{"formula": "TlCmS2", "sg": "R-3m", "xc": "r2SCAN+rVV10", "electron DOS effective mass [m₀]": 1.9, "effective density of states for electrons at T = 300 K [cm^-3]": 6.7e+19, "energy separation to the next conduction band of the same spin [eV]": 0.16, "hole effective mass [m₀]": 0.46, "valence-band density-of-states effective mass [m₀]": 0.49, "valence band effective density of states Nv at 300 K [cm^-3]": 8.7e+18}
{"formula": "cesium potassium gallium bromide CsKGa2Br8", "sg": "R-3", "xc": "r2SCAN+rVV10", "electron DOS effective mass [m₀]": 0.54, "effective density of states for electrons at T = 300 K [cm^-3]": 9.9e+18, "energy distance from the lowest conduction band to the next [eV]": 0.45, "hole effective mass [m₀]": 8.1, "valence-band density-of-states effective mass [m₀]": 8.9, "valence band effective density of states Nv at 300 K [cm^-3]": 6.7e+20}
{"formula": "barium silver bismuth antimonide Ba2Ag3BiSb4", "sg": "P-4m2", "xc": "r2SCAN+rVV10", "ωp [eV]": 3.95, "Fermi-surface rms average of vF [×10⁵ m/s]": 9.90, "ρ0 × λ [×10⁻¹⁶ Ω m²]": 32.3, "lowest free-carrier plasma energy [eV]": 0.54, "largest intraband plasma frequency [eV]": 4.82, "resistivity scaling figure of merit ρλ for the best axis [×10⁻¹⁶ Ω m²]": 21.7}
{"formula": "indium hafnium sulfide In2Hf3S6", "sg": "C2/m", "xc": "r2SCAN", "mean atomic volume [Å³/atom]": 25.3}
{"formula": "cesium silver cadmium fluoride Cs2AgCdF6", "sg": "I4/mmm", "xc": "r2SCAN", "electric field gradient Vzz at Cd [×10²¹ V/m²]": -10.1, "asymmetry parameter of the electric field gradient at Cd": 0.00}
{"formula": "zirconium cobalt boride Zr3CoB7", "sg": "Cmcm", "xc": "r2SCAN", "ωp [eV]": 3.14, "Fermi-surface rms average of vF [×10⁵ m/s]": 3.65, "ρ0 × λ [×10⁻¹⁶ Ω m²]": 19.4, "lowest free-carrier plasma energy [eV]": 2.87, "largest intraband plasma frequency [eV]": 3.49, "resistivity scaling figure of merit ρλ for the best axis [×10⁻¹⁶ Ω m²]": 16.3}
{"formula": "gadolinium nickel aluminum germanide GdNiAl4Ge2", "sg": "R-3m", "xc": "r2SCAN", "highest spin moment in any atom-centred sphere [Bohr magnetons]": 7.05}
{"formula": "Zr4Ru3Zn intermetallic", "sg": "Pmmm", "xc": "r2SCAN", "ε2^inter(3 eV)": 18, "ε2^inter(5 eV)": 12}